Calculated properties

Within r²SCAN+rVV10, V$_{4}$CTe$_{5}$ [C2/m] is found to have an exfoliation energy per unit area of 29.4 meV/Å², an E$_{exf}$ of 75 meV/atom, a monolayer density of states at the Fermi level of 0.41 per eV per atom, a monolayer WF of 4.46 eV and a monolayer thickness between outermost atomic centers of 5.34 Å.

Zr on Ca's site in perovskite CaZrS3 [Pnma] (in the growth that favours it most) was studied in r²SCAN with HSE06 band edges (remark: further charges may be stable), where its E$_{form}$ at the VBM (q = +2) equals -2.94 eV and its E$_{form}$ at the VBM (q = +1) equals -1.01 eV.